| Formula | Symmetry | Case | Theory | Remark | Result |
|---|---|---|---|---|---|
| Ag6Al(001) | C2/m | 12.6 Å thick layer | PBEsol | - | E_surf 1.22 J/m2 |
| Ga8P2As3Sb3 | Pm | Ga(P)⁰ defect (site 1 of 2), 32-atom cell, μ_i = μ_i(pure element) | PBEsol | doubtful | energy of formation 1.35 eV |
| V2NAs | P6_3/mmc | - | PET-OMat-S (machine-learned potential) | - | C44 124.7 GPa; Poisson's ratio from the Hill-averaged bulk and shear moduli 0.331; polycrystalline P-wave velocity 6.774 km s⁻¹; polycrystalline transverse sound velocity 3.406 km s⁻¹; Θ_D (elastic) 498.9 K |
| ScGe2 | C2/c | Si substituting for Ge (site 2 of 3), 1 in 32 | HSE06 | - | ΔE_sub 0.17 eV |
| Hg4Sr3ZnO8 | R-3m | - | PBEsol | - | C44 3.11 GPa; highest zone-center phonon frequency of the computed cell 674.5 cm⁻¹; HgZnO2–HgSrO2 mixing energy (R-3m endmembers as reference) 58.13 meV per atom; Poisson's ratio from the Hill-averaged bulk and shear moduli 0.405 |
| InSbSe2 | R-3m | - | r²SCAN+rVV10+SOC | doubtful: it includes the strain energy of another functional's geometry | formation energy from the elements -0.32 eV/atom |
| V6MoFe | Pm-3 | neutral V-on-Fe antisite, 32-atom cell | HSE06 | - | near-Fermi-level density of states (DOS, window half-width ≈ 0.4 eV) 0.821 states/eV per atom |
| TaIrCo4 | F-43m | neutral Ir vacancy, 24-atom cell | HSE06 | - | largest local spin magnetic moment μ_spin 2.049 Bohr magnetons |
| 1T-SiTe2 | - | C(Si) defect, 1 out of 9 | vdW-DF-C09 | - | near-Fermi-level density of states (DOS, window half-width ≈ 0.4 eV) 0.440 states/eV per atom |
| Au4In2Sb | P2_1/m | - | HSE06 | - | near-Fermi-level density of states (DOS, window half-width ≈ 0.4 eV) 0.352 states/eV per atom |
| Cd7HgS6Te2 | P3m1 | Cd(i)⁰ defect, 48-atom cell, μ_i = μ_i(pure element) | optB88-vdW | doubtful: it includes the strain energy of another functional's geometry | energy of formation 1.78 eV |
| In2Se | - | (001) film, about 9 Å thick | HSE12s | - | electron work function 3.92 eV |
| CaAu | Cmcm | V(Ca)⁰ defect, 24 atoms/cell | PBEsol | - | near-Fermi-level density of states (DOS, window half-width ≈ 0.4 eV) 0.479 states/eV per atom |
| UNi2Al3 | Cmmm | neutral Ni-on-U antisite, 36-atom cell | rVV10 | - | near-Fermi-level density of states (DOS, window half-width ≈ 0.4 eV) 0.970 states/eV per atom; spin polarization near E_F 8.92 %; total spin magnetic moment of the cell 1.658 Bohr magnetons; largest local spin magnetic moment μ_spin 1.734 Bohr magnetons |
| YPt4Ge(001) | Pmma | 6.8 Å thick layer | r2SCAN | - | E_surf 1.04 J/m2 |
| Cr2Rh2C | - | (10-11) thin film, thickness ≈ 9 Å, indices referred to the ordered cell, Fe substituted for the outermost Cr | PBEsol | - | electron work function 4.88 eV |
| WMoRh2 | I4/mmm | V(Rh)⁰ defect, 32 atoms/cell | HSE06 | - | near-Fermi-level density of states (DOS, window half-width ≈ 0.4 eV) 0.498 states/eV per atom |
| ScCoH3(100) | Cmcm | 6.9 Å thick layer | HSE06 | - | ionization potential 3.52 eV |
| Mg4Rh2Ag3 | P-3m1 | - | OFR2 | - | mean atomic volume 15.9 A^3/atom |
| USbTe(100) | P4/nmm | 10.6 Å thick layer | LDA | - | near-Fermi-level density of states (DOS, window half-width ≈ 0.2 eV) 3.041 states/eV per atom; spin polarization near E_F 92.23 %; largest local spin magnetic moment μ_spin 2.386 Bohr magnetons |
| Ba2SrAg2 | P4/mbm | neutral Sr-on-Ag antisite, 30-atom cell, from the pure elements | r2SCAN | - | energy of formation 1.80 eV |
| Cs2LiAgBr2Cl2 | Pmm2 | - | vdW-DF-cx | doubtful: it includes the strain energy of another functional's geometry | Cs2LiAgBr4–Cs2LiAgCl4 mixing energy (P4mm endmembers as reference) 10.48 meV per atom |
| In2Ga2Al3N7 | R3m | Si(Al) defect (site 2 of 3), 11.1% Si-doped | TM | - | computed largest gap near E_F 0.538 eV; computed E_LUMO − E_HOMO 0.000 eV |
| Fe5Co3 | P4/mmm | neutral Fe-on-Co antisite (site 2 of 2), 32-atom cell, Fe-rich | PET-OMat-S (machine-learned potential) | - | energy of formation -0.03 eV |